{"compound": "tetragonal Li4O4Re", "space_group": "I4/m, no. 87", "method": "GGA-PBEsol", "electronic DOS in a window of about ±0.2 eV centered on the Fermi energy [states/eV per atom]": 0.184, "spin polarization ratio near the Fermi energy [%]": 10.14, "maximum local spin moment [μ_B]": 0.052}
{"compound": "Nb4AlSiC2", "space_group": "Pm", "system": "at 20 GPa", "method": "DFT-LDA", "electronic DOS in a window of about ±0.2 eV centered on the Fermi energy [states/eV per atom]": 0.372}